Computed values

Task: estimate the DFT-r2SCAN result for In(SeO$_{4}$)F in C2/m, no. 12.
Answer: density 4.38 g/cm³